DFT results

With HSE06, we obtain for Co at the Al position in monoclinic Al7BN8 (space group No. 8) (chemically ordered alloy, 4b site, 4 N neighbors, mean bond length 1.90 Å) a minimum Co–N interatomic distance in charge state +3 of 1.80 angstrom, a Co displacement from the ideal lattice site, charge state +3 of 0.17 angstrom, a minimum Co–N interatomic distance in charge state +2 of 1.83 angstrom, a Co displacement from the ideal lattice site, charge state +2 of 0.21 angstrom, a minimum Co–N interatomic distance in charge state 0 of 1.90 angstrom and a Co displacement from the ideal lattice site, charge state 0 of 0.03 angstrom.